First-principles data

With r2SCAN+rVV10 on rescaled rev-vdW-DF2 geometries, we obtain for Cl in place of one Ru atom 4.2 Å below the Al/Ru-terminated RuAl(110) surface (remark: the same calculation in rev-vdW-DF2 missed its lab check on pure metals; the slab may have a lower magnetic state) a reaction energy for substituting Cl for Ru, consuming HCl(g) and yielding ½ H2(g) and Ru(s) of 3.56 eV.
Calculations on the etch step (*Si)2SiF2 + HF(g) → (*Si)SiF3 + *SiH (HF breaking the Si-Si back bond; once the site has reacted with 1 F2) on (2×1) Si(100) with F on every dimer atom, one each (periodic surface cell, 1.18 nm² in area) with RPBE//r2SCAN+rVV10 (remark: r2SCAN+rVV10 missed its lab check on barriers) yield an activation energy from the adsorbed state of 1.39 eV, an ETS − E_separated reactants of 1.46 eV, an energy barrier for the back reaction of 2.22 eV and an overall barrier (largest rise from any state to a later one) of 1.46 eV.